{"compound": "MgLa2GeO6", "space_group": "R-3", "method": "GAM", "theoretical largest energy gap near the Fermi level [eV]": 3.142, "theoretical energy gap between occupied and unoccupied states [eV]": 3.142}
{"compound": "Pd₂Cu₂Sn", "space_group": "C2/m", "method": "HSEsol", "DOS within ~0.4 eV of EF [states/eV per atom]": 0.287}
{"compound": "Ba2Pd3In", "space_group": "R-3m", "system": "neutral N interstitial, 24-atom cell", "method": "r²SCAN", "DOS within ~0.4 eV of EF [states/eV per atom]": 0.456}
{"compound": "Ge8S3Se5", "space_group": "P1", "system": "neutral S-on-Se antisite (site 3 of 4), 32-atom cell, from the pure elements", "method": "PET-OMat-S (machine-learned potential)", "remark": "doubtful: it includes the strain energy of another functional's geometry", "defect formation energy [eV]": -0.12}
{"compound": "Hf2MnIr", "space_group": "P4/mmm", "system": "(110) surface, 4.5 Å film", "method": "r²SCAN", "E_surf [J/m²]": 1.82}
{"compound": "Sc5HfN6", "space_group": "C2/m", "system": "(010) surface, 4.7 Å film", "method": "GGA-PBEsol", "E_surf [J/m²]": 3.09}
{"compound": "Lu₄NiGa₁₂", "space_group": "Im3̄m", "method": "r²SCAN", "lattice parameter a [Å]": 8.390}
{"compound": "Cs₂CaH₄", "space_group": "I4/mmm", "method": "r²SCAN+rVV10", "reciprocal of the direction-averaged inverse hole effective mass [m_e]": 1.137}
{"compound": "In₃Ga₃N₅As", "space_group": "P3m1", "system": "N-site P (site 2 of 5), substitution level 1/20", "method": "SOGGA", "ΔE_sub [eV]": 1.22}
{"compound": "Ag₃Cu₂", "space_group": "I4/mmm", "system": "Cu-site Ni, substitution level 1/10", "method": "GGA-PBEsol", "DOS within ~0.4 eV of EF [states/eV per atom]": 0.311}
{"compound": "HfRu3C", "space_group": "Pm-3m", "system": "B substituting for C, 1 in 8", "method": "HSE03", "DOS within ~0.4 eV of EF [states/eV per atom]": 0.233}
{"compound": "Ga₃Al₂P₄Sb", "space_group": "Imm2", "system": "(010) face, 7.9 Å thick", "method": "GGA-PBEsol", "conduction band minimum below the vacuum level [eV]": 4.30}
{"compound": "CdZn₂Se₃", "space_group": "P3m1", "system": "(112̄0) face, 8.2 Å thick", "method": "r²SCAN", "ionization energy [eV]": 5.99}
{"compound": "RbCrSe₂", "space_group": "R3m", "system": "(112̄0) face, 5.7 Å thick", "method": "r²SCAN", "remark": "doubtful: the cell's symmetry or starting geometry may have kept it from a lower structure", "ionization energy [eV]": 3.37}
{"compound": "Ba₂YHfO₆", "space_group": "Fm3̄m", "system": "Hf-site vanadium, substitution level 1/4", "method": "r²SCAN", "remark": "doubtful: the cells may be in different spin or electronic states, so their differences needn't come from the stated change", "ΔE_sub [eV]": 1.15}
{"compound": "PtAg₂Cu₃", "space_group": "Pmmm", "method": "GGA-PBEsol", "V/N [Å³ per atom]": 13.8}
{"compound": "AuAgCuIn₃", "space_group": "C2/m", "system": "(110) face, 4.7 Å thick", "method": "HSE", "work function φ [eV]": 4.22}
{"compound": "ZrNiBi", "space_group": "Cmcm", "system": "sheet, 2 layers", "method": "BEEF-vdW", "DOS within ~0.2 eV of EF [states/eV per atom]": 0.614}
{"compound": "TiRu₄SiGe₂", "space_group": "Pmmm", "method": "GGA-PBEsol", "formation enthalpy [eV per atom]": -0.55}
{"compound": "Sr₈BiSb₂AsBr₄", "space_group": "Pm", "method": "LDA", "remark": "doubtful: it includes the strain energy of another functional's geometry", "mixing energy relative to Sr₄SbAsBr₂ and Sr₄BiSbBr₂ in the P21/m structure [meV atom⁻¹]": 3.702}
{"compound": "MnFe₂Ni", "space_group": "P3m1", "method": "vdW-DF-cx", "magnetic moment [μB/atom]": 2.22}
{"compound": "AgIn₃", "space_group": "Pm3̄m", "system": "neutral antisite Ag on the In sublattice (8-fold site), 24 atoms per supercell", "method": "GGA-PBEsol", "remark": "doubtful", "DOS within ~0.4 eV of EF [states/eV per atom]": 0.397}
{"compound": "TaPd₁₄Cu", "space_group": "P4/mmm", "system": "neutral antisite Cu on the Pd sublattice (site 5 of 5), 32-site supercell, all Δμ = 0 relative to the elemental phases", "method": "GGA-PBEsol", "defect formation energy [eV]": 0.04}
{"compound": "CoPt", "system": "(001) surface slab, roughly 7 Å in thickness, outermost Pt sites occupied by Pd", "method": "GGA-PBEsol", "average distance from each atom to its closest neighbor [Å]": 2.501, "vertical height h between the lowest and highest atoms [Å]": 5.032, "nearest-neighbor distance between a substituted site and the rest of the film [Å]": 2.584}